Computed values

## Rh3Co4Ag [Cm]
PBEsol results
total magnetic moment per atom: 1.0 μ_B/atom

## MnPt2Al4 [R-3m]
LDA results
total magnetic moment per atom: 0.3 μ_B/atom

## Au6PdHf [C2/m, monoclinic], C2/m order with 50% unlike pairs
HSE06 results
average DOS within approximately ±0.4 eV of the Fermi level: 0.334 states/eV per atom

## KTiTe2 [R3m]
PET-OMat-S (machine-learned potential) results
V/N: 31 A^3/atom

## AgCuPd6Ca8 [Fmm2, orthorhombic], -4.5% biaxial strain in the (100) plane
r2SCAN results
V/N: 23 A^3/atom

## C14 Laves phase Re2U, +2% uniaxial strain along [0001]
r2SCAN results
lattice parameter along the a axis: 5.473 angstrom
unit cell dimension c: 8.314 angstrom
theoretical density: 18.80 g/cm³
avg. NN distance r_NN: 2.650 angstrom
shortest U–neighbor distance in the first coordination shell: 2.676 angstrom
largest U–ligand distance in the first coordination shell: 2.676 angstrom
experiment: unstrained Re2U (C14, P63/mmc): a = 5.405 Å (high-temperature form, above 180 C)

## RuGe [C2/m], +1% uniaxial strain along [001]
PET-OMAD-S (machine-learned potential) results
V/N: 15 A^3/atom

## B2ClBr5 [Pm, monoclinic], at 2 GPa
DSH results
calculated band-gap energy: 6.3 eV

## TaNb6 [I4/mmm], +0.8% biaxial strain in the (001) plane
PBEsol results
V/N: 18 A^3/atom

## ZnMg2BN3 [P6_3/mmc, hexagonal]
HSE06 results
electron effective mass: 0.28 m0

## CrHg3 [I4/mmm]
PBEsol results
remark: not the ground state
enthalpy of formation: 0.3 eV/atom

## Pd2NiIn [P4/mmm], on the lattice of Pd2AuIn
WC results
average DOS within approximately ±0.2 eV of the Fermi level: 1.001 states/eV per atom
Fermi velocity averaged over the Fermi surface: 2.526 10⁵ m/s
spin polarization P close to the Fermi level: -55.62 %
largest single-site spin moment (m_max): 0.493 Bohr magnetons